Q: What does GGA-PBEsol give for BeZnS2 [P3m1] (remark: without LO-TO splitting)?
A: The highest optical phonon frequency at Γ is 567 cm^-1.

Task: estimate the GGA-PBEsol result for HfTa2C3 [I4/mmm] (remark: without LO-TO splitting).
Answer: highest optical phonon frequency at Γ 655 cm^-1